Calculated properties

| Formula | Case | Functional | Remark | Result |
|---|---|---|---|---|
| a-Si$_{3}$N$_{4}$ | one H2 molecule, bottleneck in one glass cell, ring composition 4 Si + 4 N, center-to-nearest-atom distance 1.8 Å in the unperturbed host, shortest contact r(H···Si) = 1.87 Å | rev-vdW-DF2 on r2SCAN+rVV10 geometries | not checked against measurements; a learned potential made the glass; for the intact gas, which may also react with the glass | E$_{a}$ for permeation (highest transition state on the easiest route through the glass vs. the free gas) 3.02 eV; migration barrier from the lowest-energy site to the highest saddle point on the most favorable path through the glass 2.81 eV |
| amorphous SiO2 of ordinary density, built by bond switching | one Kr atom, at one cell's bottleneck, in a ring of 7 Si and 7 O atoms, centred 2.27 Å from the nearest atom of the undisturbed glass, closest contact Kr to O 2.65 Å | rev-vdW-DF2 on r2SCAN+rVV10 geometries | the same calculation in r2SCAN+rVV10 missed its lab check on average over such films; the glass is a bond-switching model | E$_{a}$ for permeation (highest transition state on the easiest route through the glass vs. the free gas) 1.42 eV; migration barrier from the lowest-energy site to the highest saddle point on the most favorable path through the glass 1.72 eV |
| P-doped silica glass (PSG, atomic P/Si = 1/8, Si$_{32}$P$_{4}$O$_{74}$ supercell) | one CH4 molecule, at the bottleneck of one simulation cell, within a ring of 7 Si, 2 P and 9 O, centered 1.8 Å from the nearest atom of the unperturbed glass, shortest contact H···O 2.02 Å | PBE0-D3(BJ) on r2SCAN+rVV10 geometries | not checked against measurements; the glass is a bond-switching model | E$_{a}$ for permeation (highest transition state on the easiest route through the glass vs. the free gas) 1.69 eV; migration barrier from the lowest-energy site to the highest saddle point on the most favorable path through the glass 1.98 eV |
| porous OSG (SiCOH) with CH3/Si = 2/3 (Si$_{27}$C$_{18}$O$_{45}$H$_{54}$ cell) | one Ne atom, closest guest–host pair Ne···H at 2.74 Å, in one cell's bottleneck centred 2.72 Å from the nearest atom of the glass without the guest | r2SCAN+rVV10 | not checked against measurements; the glass is a bond-switching model; the top is approximate, as no saddle converged | E$_{a}$ for permeation (highest transition state on the easiest route through the glass vs. the free gas) -0.04 eV; migration barrier from the lowest-energy site to the highest saddle point on the most favorable path through the glass 0.07 eV; ZPE correction to the permeation barrier 0.00 eV |
| a-SiBCN (8 at.% H, Si$_{28}$B$_{24}$N$_{54}$C$_{8}$H$_{10}$ supercell) | one Ar atom, bottleneck ring of one model cell (4 Si, 4 B, 2 C, 6 N), center-to-nearest-atom distance 1.71 Å in the undisturbed glass, minimum contact distance 2.22 Å (Ar···H) | PBE0-D3(BJ) on r2SCAN+rVV10 geometries | not checked against measurements; the glass is a bond-switching model | E$_{a}$ for permeation (highest transition state on the easiest route through the glass vs. the free gas) 1.35 eV; migration barrier from the lowest-energy site to the highest saddle point on the most favorable path through the glass 1.62 eV |
| a-C:H (36 at.% H, C$_{96}$H$_{54}$) | one CH4 molecule, bottleneck site of one cell, centred 1.57 Å from the nearest atom of the original gas-free glass, encircled by 17 C ring atoms, nearest contact hydrogen to hydrogen at 1.51 Å | PBE0-D3(BJ) on r2SCAN+rVV10 geometries | not checked against measurements; the glass is a bond-switching model; a lower path may be missing | E$_{a}$ for permeation (highest transition state on the easiest route through the glass vs. the free gas) 2.77 eV; migration barrier from the lowest-energy site to the highest saddle point on the most favorable path through the glass 2.76 eV |
| organosilicate glass (SiCOH) with one methyl group to three Si (modelled as Si30C10O55H30) | one triplet O2 molecule | r2SCAN+rVV10 | not checked against measurements; the glass is a bond-switching model; the search can miss sites where the gas takes an electron or reacts; in some cells what the saddle joins is unconfirmed, or the top is approximate, as no saddle converged | activation energy for permeation, from the gas phase to the top of the easiest path through the glass (median of 5 cells) 0.25 eV; permeation barrier including zero-point energy, from the gas phase to the top of the easiest path through the glass (median over 5 cells) 0.28 eV; energy barrier for diffusion along the easiest path through the glass (highest point minus lowest-energy site, median of 5 supercells) 0.50 eV; median ZPE-corrected diffusion barrier over 5 cells, from the most stable site to the highest point of the easiest path through the amorphous network 0.52 eV |
| SiO$_{2}$ glass with six Si atoms per OH group (represented by Si$_{36}$O$_{75}$H$_{6}$) | one N2 molecule | PBE0-D3(BJ) on r2SCAN+rVV10 geometries | not checked against measurements; the glass is a bond-switching model; in some cells the top is approximate, as no saddle converged, or the barrier is only a lower bound for its path | activation energy for permeation, from the gas phase to the top of the easiest path through the glass (median of 5 cells) 0.84 eV; energy barrier for diffusion along the easiest path through the glass (highest point minus lowest-energy site, median of 5 supercells) 1.07 eV |